DFT results

Q: What does r2SCAN with semicore states give for a Zn atom (bonded to 4 O at 1.89 to 2.09 Å) in amorphous InGaZnO4 of low density (4.75 g/cm³) (defect-free, quenched sample 8) (remark: such values missed their lab check; a learned potential made the glass)?
A: The ⁶⁷Zn NMR quadrupolar coupling parameter C_Q is 26.7 MHz.